DFT results

With revTPSS, we obtain for Nb$_{3}$AsP$_{2}$ (#8) (Cm chemical order, 50% hetero-pairs) (remark: doubtful: it includes the strain energy of another functional's geometry) a formation energy per atom of -0.94 eV atom⁻¹.

Calculations on MoGa$_{4}$ (#71) (2 GPa) with DFT-PBEsol (remark: doubtful) yield a density of states N(E) averaged over approximately E$_{F}$ ± 0.2 eV of 0.232 states/eV per atom.